DFT results

Formula & Space group & System & Method & Remark & Result \\
\hline
trigonal Pb$_{2}$SSe & #156 & (11$\bar{2}$0) face, d$_{slab}$ = 10.1 Å & WC & doubtful: it includes the strain energy of another functional's geometry & γ$_{surf}$ 0.14 J m-2 \\
β-FeB & #62 & (010) face, d$_{slab}$ = 4.4 Å & DFT (r2SCAN) & doubtful: it includes the strain energy of another functional's geometry & γ$_{surf}$ 2.99 J m-2 \\
MgSnAs$_{2}$ & - & (11$\bar{2}$0)-cut slab, roughly 9 angstroms thick, using the ordered phase's crystallographic axes & DFT (PBE) & - & a-axis lattice constant 7.452 angstrom; b 7.511 angstrom; average distance from each atom to its closest neighbor 2.582 angstrom; vertical distance between the top and bottom atoms 7.436 angstrom \\
In4GaSc3N8 & P3m1 & neutral In-on-Sc antisite (site 2 of 3), 48-atom cell, from the pure elements & DFT (r2SCAN) & - & E$_{form}$ 3.76 eV \\
trigonal WCrAl$_{10}$ & #149 & Zn at the Al position (Zn$_{\mathrm{Al}}$) (site 2 of 5), substituted fraction x = 1/30 & DFT (PBE) & - & substitutional energy 0.58 eV \\
delta1-MoN & - & (11$\bar{2}$0) face, d$_{slab}$ = 5.7 Å & DFT (PBE) & - & average distance from each atom to its closest neighbor 2.092 angstrom; slab thickness between the outermost nuclei 4.159 angstrom; min. internuclear distance 2.060 angstrom \\
orthorhombic MgAl$_{3}$B$_{8}$ & #47 & - & DFT (r2SCAN) & - & DOS within ~0.4 eV of E$_{F}$ 0.094 states/eV per atom \\
rhombohedral GaAl$_{3}$Sb$_{4}$ & #160 & (11$\bar{2}$0) face, d$_{slab}$ = 6.6 Å & DFT (PBE) & doubtful: the gap is so narrow that the bands may be crossed or inverted & calculated energy band gap 0.06 eV \\